When orthorhombic PdCu5 (space group Cmmm) is calculated with DFT (r2SCAN), the energy of formation is -0.1 eV per atom.
We ran r2SCAN+rVV10 on CH6Cl3HgN (space group P32) and found that its energy of formation is -0.6 eV per atom.
We ran r2SCAN+rVV10 on cubic Cs2AgAuCl6 (space group Fm-3m) and found that its energy of formation is -1.4 eV per atom.
When K3PbIn3I8 (space group R-3m) is calculated with r2SCAN+rVV10, the energy of formation is -1.0 eV per atom.
We ran r2SCAN+rVV10 on SrCaN (space group P21/m) and found that its energy of formation is -0.8 eV per atom.
When tetragonal lithium thioantimonate (space group I-42m) is calculated with DFT (r2SCAN), the energy of formation is -1.0 eV per atom.
When monoclinic Na2AgUS4 (space group P2/m) is calculated with DFT (r2SCAN), the energy of formation is -1.3 eV per atom.
We ran DFT (r2SCAN) on cubic ordered V3Sn0.5Si0.5 (space group Pm-3) and found that its energy of formation is -0.3 eV per atom.